First-principles data

Compound, Case, Functional, Remark, Result
180° domain wall of (100) orientation in ZrO₂ in its polar orthorhombic Pca2_1 structure, "same tetragonal pattern in both domains, no polar-layer offset, -3% strain along a and 0% along b, both perpendicular to the polarization", HSE06 on r2SCAN+rVV10 geometries, not checked against measurements, "domain-wall energy 160.6 mJ/m²; domain-wall migration barrier for a one-step shift of the whole wall, with O staying in its cation tetrahedron 48.2 mJ/m²"
180° DW on (101̄0) in wurtzite-type Ga₀.₈₃₃La₀.₁₆₇N, "inversion domain boundary of zigzag IDB* type, one randomly generated alloy arrangement with 216 sites", r2SCAN+rVV10, not checked against measurements, domain-wall energy 224 mJ/m²; average activation energy per unit wall area for moving a flat domain wall by one step 487 mJ/m²
180° domain wall of (110) orientation in Hf₀.₇₅Zr₀.₂₅O₂ in its polar orthorhombic Pca2_1 structure, "a twin that exchanges a and b, by the operation (b,-a,-c), cations ordered with one Zr in each 12-atom cell", r2SCAN+rVV10, not checked against measurements; the cell's two walls differ, "domain-wall energy 558.9 mJ/m²; domain-wall migration barrier for a one-step shift of the whole wall, with O staying in its cation tetrahedron 101.5 mJ/m²; 0 K critical field Ec for uniform domain wall translation without oxygen leaving its cation tetrahedron 11 MV/cm"
180° DW on (101̄0) in wurtzite-type AgI, zigzag IDB*, DFT (r2SCAN), not checked against measurements; the functionals may have ended in unlike forms of the wall, domain-wall energy 11.2 mJ/m²